formula & symmetry & functional & result \\
\hline
Cs2ZrI6 & Fm-3m & r2SCAN+rVV10 & formation enthalpy -1.47 eV per atom \\
LuZrCN & P4/mmm & r2SCAN & mass density 9.24 g/cm3; ΔE vs. competing phases 51 meV per atom; crystal binding energy relative to isolated atoms 7.09 eV per atom; electronic DOS g(EF) 0.07 per eV per atom \\